Compound; Space group; System; Theory; Remark; Result
YAG (Y3Al5O12); Ia-3d; Ca on Y's site; DD-RSH-CAM; "a lower state may be missing; a charge may not be stable; the carriers may be the host's own; the host's gap may be too wide; this method missed its lab check"; "transition level ε(1+/0) measured from the VBM 1.87 eV; transition level ε(1+/0) measured down from the CBM 6.21 eV"
rhombohedral BaTiO3; -; Si_{O} defect; DD-RSH-CAM; an unsure finite-size correction; "transition level ε(6+/4+) measured from the VBM 3.12 eV; transition level ε(6+/4+) measured down from the CBM 2.07 eV"
CH occupying one sulfur site in suspended monolayer GaS; -; -; r2SCAN+rVV10; such values missed their lab check; "transition level ε(1+/0) measured from the VBM 0.13 eV; transition level ε(1+/0) measured down from the CBM 2.67 eV; charge-state transition energy E(+1/0) on the absolute vacuum scale -6.36 eV; transition level ε(0/1−) measured from the VBM 0.68 eV; transition level ε(0/1−) measured down from the CBM 2.12 eV; charge-state transition energy E(0/-1) on the absolute vacuum scale -5.81 eV"
4H-SiC; -; As_{Si}–Sc_{Si}, most stable configuration of each charge state; r2SCAN meta-GGA; not checked against measurements; "transition level ε(1+/0) measured from the VBM 0.00 eV; pressure coefficient of the energy separation from the VBM up to the (+1/0) level 3 meV/GPa; d[E_C − ε(+1/0)]/dP -1 meV/GPa"